Computed values

Crystal	Case	Theory	Ta-Cl bond length (bond that breaks during the reaction) [Å]	Ta–Cl Mayer BO (bond cleaved in the reaction)	B-H bond length (bond that breaks during the reaction) [Å]	B–H Mayer BO (bond cleaved in the reaction)	r(Ta–H) for the bond made in the reaction [Å]	Ta-H Mayer bond order (bond formed by the reaction)
pre-reaction complex of the gas-phase ligand exchange TaH3Cl2 + BH3 → TaH4Cl + BH2Cl	2S+1 = 1	ωB97X-D3(BJ)	2.29	1.16	1.27	0.63	2.01	0.31